Task: estimate the GAM result for the (110) surface plane of Cd2SSe2Zn [Cmc21] (thickness t = 18.6 Å).
Answer: ionization potential 5.37 eV

Q: What does r2SCAN meta-GGA give for the (11-20) surface of LaNiCu2 [R3m] (4.1 Å film)?
A: The surface energy σ is 1.34 J/m^2.

Q: What does r2SCAN meta-GGA give for substitutional lead on the mercury site in zinc-blende HgS (on 1 of 16 sublattice sites)?
A: The ΔE_sub is -0.30 eV.

Q: What does LDA (VWN) give for CoMn3Mo2 [R-3m]?
A: The calculated energy gap is 0.00 eV.

Task: estimate the r2SCAN meta-GGA result for the (010) surface plane of Se3Sn2 [Pnma] (thickness t = 8.0 Å) (remark: doubtful: the cells may differ in a second way, such as a distortion that only some of them made, so their differences needn't come from the stated change).
Answer: EA 3.86 eV

Task: estimate the HSE06 hybrid DFT result for a neutral missing platinum atom (4-fold site) in Pt2RbSe3 [R-3m] (periodic cell with 24 atoms).
Answer: calculated widest DOS gap near the Fermi level EF 0.583 eV

Task: estimate the r2SCAN meta-GGA result for CdCu2HfS4 [Fmm2].
Answer: CBM effective mass 0.69 m0

Task: estimate the BEEF-vdW result for Al8GaN10Sc [Cm].
Answer: cell volume per atom 11.2 Å^3/atom